* Lu1 Ni7 O12 (Im-3): PBEsol+DMFT at 600 K relative spectral weight of the magnetic ions at the poorer edge of that gap 0.00 %
* ordered MoOBr0.5Cl2.5 (Cm), double counting: following, bands: pbesol, kelvin: 600: PBEsol+DMFT at 600 K relative spectral weight of the magnetic ions at the poorer edge of that gap 48 %
* Ca3 O7 V2 (Cmc21), double counting: following, bands: r2scan, kelvin: 600: r2SCAN+DMFT at 600 K relative spectral weight of the magnetic ions at the poorer edge of that gap 0.00 %
* Ba1 Co1 La1 O6 Ru1 (P-1): PBEsol+DMFT at 600 K relative spectral weight of the magnetic ions at the poorer edge of that gap 36 %